DFT results

compound; symmetry; case; theory; remark; result
HfV5; Cmmm; -; DFT (PBEsol); -; electronic density of states near the Fermi level (within about 0.2 eV) 1.692 states/eV per atom
ordered BaCuP0.5As0.5; P-6m2; -; rSCAN; -; electronic density of states near the Fermi level (within about 0.2 eV) 0.107 states/eV per atom
Mo2As3; C2/m; +1% uniaxial strain along [001]; hybrid DFT (HSE06); -; electronic density of states near the Fermi level (within about 0.2 eV) 0.224 states/eV per atom
HfNb2P; Cmcm; -; DFT (r2SCAN); -; electronic density of states near the Fermi level (within about 0.2 eV) 0.401 states/eV per atom
Ca2MgGeN; P4/mmm; -; DFT (PBEsol); -; "electronic density of states near the Fermi level (within about 0.2 eV) 0.482 states/eV per atom; modulus of rigidity (Hill average) 47.38 GPa; polycrystalline Young's modulus (Hill) 114.5 GPa; elastic stiffness constant C11 120.4 GPa; elastic stiffness constant C12 17.89 GPa; elastic stiffness constant C13 46.68 GPa"
TaPt2Pd; Pmmn; +0.8% biaxial strain in the (001) plane; MS-B86bl; -; electronic density of states near the Fermi level (within about 0.2 eV) 0.450 states/eV per atom
MgSc2N; P63/mmc; -3% biaxial strain in the (0001) plane; hybrid DFT (HSE06); -; electronic density of states near the Fermi level (within about 0.2 eV) 0.670 states/eV per atom
Au7Ge; Fm-3m; -; N12-SX; doubtful; electronic density of states near the Fermi level (within about 0.2 eV) 0.296 states/eV per atom